Simulation summary

Q: What does LDA on r2SCAN+rVV10 geometries give for the 180° ferroelectric domain wall parallel to (010) in the polar orthorhombic (Pca2_1) phase of HfO2 (Pbca-like wall (tetragonal pattern reversed, polar layers in register), +2% biaxial strain across the polar axis) (remark: not checked against measurements)?
A: The domain-wall energy is -6.3 mJ/m² and the barrier per unit wall area for the whole wall to advance one step, oxygen through the cation plane is 253.9 mJ/m².

Task: estimate the HSE06 + transition-state theory with a kT/h prefactor result for an N vacancy near the interface of Al0.25Ga0.75N strained in-plane to the GaN(0001) lattice (1.0 Å into the Al0.25Ga0.75N from interface 1, the Ga face, (0001), of GaN against Al0.25Ga0.75N, total charge +2, reaction: H in the N vacancy → the vacancy + H on a nearby anion) (remark: one path at one site in one model; the products have a lower arrangement; not checked against measurements).
Answer: log10 of the reverse-reaction rate per second with zero-point vibrational energy correction, 125 °C 3.7 and log10 of the reverse-reaction rate per second with zero-point vibrational energy correction, 400 °C 7.7

Task: estimate the LAK on r2SCAN geometries result for an In atom (bonded to 5 O and 1 H; to 6 O without the defect; 2.04 Å from the defect) at an O vacancy holding one H (charge +1; as H on metal; the missing O was bonded to 2 In and 1 Ga; nearest metals Ga at 1.8 Å, In at 2.1 Å, In at 2.2 Å, Ga at 3.1 Å and Ga at 3.2 Å) in amorphous In-Ga-Zn oxide (In:Ga:Zn = 1:3:2) (remark: such values missed their lab check, which had only other elements; a learned potential made the glass; the sign means little, as η is near 1).
Answer: quadrupole coupling constant C_Q of ¹¹⁵In -125 MHz

Q: What does ωB97X-D3(BJ) give for gaseous ZrF4(NHMe2)⁺ (doublet, in loosely held pieces, cation of: (dimethylamine)tetrafluorozirconium)?
A: The zero-point vibrational energy (ZPVE) is 2.716 eV.

Task: estimate the ωB97M-V//ωB97X-D3(BJ) result for the gas-phase dissociation pyridine → C5H4N (SMILES [c]1ccncc1) + H (remark: not checked against measurements).
Answer: bond dissociation energy (BDE) at 0 K 4.80 eV

Q: What does HSE06 on r2SCAN geometries give for a Zn atom (bonded to 4 O; 2.48 Å from the defect) at interstitial H (charge +1; as a hydroxyl; nearest metals Zn at 2.4 Å, Zn at 2.5 Å, In at 2.5 Å, Zn at 2.5 Å and Ga at 2.6 Å) in amorphous In-Ga-Zn oxide (In:Ga:Zn = 5:1:6) (remark: such values missed their lab check; a learned potential made the glass)?
A: The ⁶⁷Zn quadrupole coupling C_Q (eQV_zz/h) is 25.9 MHz.

Q: What does ωB97X-D3(BJ) give for gaseous Hf(OEt)3⁺ (singlet, cation of: triethoxohafnium)?
A: The Hirshfeld charge on Hf is 1.19 e and the Hirshfeld charge on each ethoxo ligand is -0.06 e.

Q: What does DFT (LDA) give for wurtzite Al0.75Sc0.25N co-doped with Mg (8.33% of cation sites) and Si (8.33% of cation sites) (zero external stress, random alloy modelled by one Al28Sc12Si4Mg4N48 SQS, no domain walls) (remark: not checked against measurements)?
A: The 33 component of the piezoelectric stress tensor e is 2.52 C/m², the 31 component of the piezoelectric stress tensor e is -0.77 C/m², the 15 component of the piezoelectric stress tensor e is -0.31 C/m² and the e31,f is -2.29 C/m².

Q: What does r2SCAN-D4/SMD//B3LYP-D4 with no outer waters give for the aqueous reaction of [Cu(H2O)4]⁺ with C2H3N3 to form [Cu(C2H3N3)(H2O)2]⁺ and 2 H2O (ligand, in any protonation state: 1,2,4-triazole) (remark: the same calculation in ωB97M-V/SMD missed its lab check; the method's mean absolute error on like measurements is 8.8 log units)?
A: The log stability constant (log₁₀ K) at 25 °C is 6.8.

Task: estimate the DFT-r2SCAN result for Al diffusion along the coincidence interface of Cu(111) with C-terminated 3C-SiC(-1-1-1) (13:9 heterointerface supercell, azimuthal angle 13.9°, misfit strain of -1.4% and -1.4% accommodated in SiC) (remark: this method missed its lab check; an idealized interface).
Answer: substitutional aluminum energy relative to the most stable aluminum state there 0.00 eV and energy of substitutional Al paired with an Cu-site vacancy, relative to the lowest-energy Al state there 0.29 eV

Task: estimate the LAK ΔSCF on r2SCAN geometries result for the nearest metal to an H on metal at interstitial H (charge -1) in amorphous In-Ga-Zn-O (In:Ga:Zn = 2:1:1) (remark: not checked against measurements; a learned potential made the glass; without the cell's charged background, about 0.2 eV higher per unit of positive charge; some sites include a lasting rearrangement of the glass; most sites probably have a lower form).
Answer: min. ΔBE(In 3d) (10 In sites, vs. mean In BE of the defect-free film) -0.54 eV, In 3d core-level binding energy shift relative to the In average in the defect-free film (maximum over 10 sites where the atom is In) 0.28 eV, In 3d XPS binding energy shift from the indium average of the defect-free film, mean of the 3 sites coordinated to 4 O and 1 H -0.32 eV, In 3d XPS binding energy shift from the indium average of the defect-free film, mean of the 6 sites coordinated to 5 O and 1 H -0.17 eV, avg. ΔBE(Zn 2p) (10 Zn sites, vs. mean Zn BE of the defect-free film) -0.13 eV and min. ΔBE(Zn 2p) (10 Zn sites, vs. mean Zn BE of the defect-free film) -0.57 eV

Task: estimate the HSE06-D3//r2SCAN+rVV10 result for SiHMe3 adsorbed on bare anatase TiO2(101) (coverage 0.86 per nm², intact) (remark: not checked against measurements).
Answer: ΔE_ads (negative means binding) -0.87 eV